## TlAgCu2F8 (I422)
r²SCAN results
magnetic moment: 0.00 μ_B/atom

## Cs3AgMn2Br9 (P-3m1)
HSE06 results
max. abs. magnetic moment per Mn atom (within atomic spheres): 4.42 μ_B
max. abs. magnetic moment per Ag atom (within atomic spheres): 0.13 μ_B

## Sr2CaRh3O8 (R3m)
r²SCAN results
Bader volume averaged over Sr sites: 17.7 Å³
Bader volume averaged over Ca sites: 14.6 Å³
Bader volume averaged over Rh sites: 12.8 Å³
Bader volume averaged over O sites: 13.4 Å³

## Sr3Mg6Zn5 (Pmmn)
r²SCAN results
density of states at the Fermi level: 0.50 per eV per atom

## Ti5C4N (R-3m)
r²SCAN results
Ti 3d electron count per atom (filled states): 2.6
centroid of the occupied Ti 3d PDOS (EF = 0): -3.58 eV
C 2p electron count per atom (filled states): 3.3
centroid of the occupied C 2p PDOS (EF = 0): -3.42 eV
N 2p electron count per atom (filled states): 4.2
centroid of the occupied N 2p PDOS (EF = 0): -4.95 eV

## PdAu2 (I4/mmm)
r²SCAN results
density of states at the Fermi level: 0.37 per eV per atom

## Pd5Se (Cmmm)
r²SCAN results
Vzz at the Se nucleus: 5.03 ×10²¹ V/m²
EFG asymmetry (Se): 0.27

## Y2Cu16Zn (R3m)
r²SCAN results
Cu–Cu nearest-neighbor distance: 2.43 Å
Cu–Zn nearest-neighbor distance: 2.44 Å
Y–Cu nearest-neighbor distance: 3.00 Å

## Tl2Bi2SnO6 (P-3)
r2SCAN+rVV10 results
electron DOS mass mde: 0.81 mₑ
effective density of states in the conduction band at 300 K: 1.8e+19 cm⁻³
energy separation to the next conduction band: 1.74 eV
effective mass of holes: 0.90 mₑ
density-of-states mass md* for holes: 0.94 mₑ
hole effective density of states (Nv) at 300 K: 2.3e+19 cm⁻³

## Ir4Cu2B3 (Amm2)
r²SCAN results
interband part of Im ε(ω) at a photon energy of 3 eV: 17
interband part of Im ε(ω) at a photon energy of 5 eV: 9.9

## Mg4TaPt5 (P4/mmm)
r²SCAN results
CIE 1976 lightness: 83
CIELAB a* (+ red, − green): -2
b*: 8
CIELAB chroma: 8

## Ba2Ru3O9(OH) (P212121)
r²SCAN results
magnetic moment: 0.19 μ_B/atom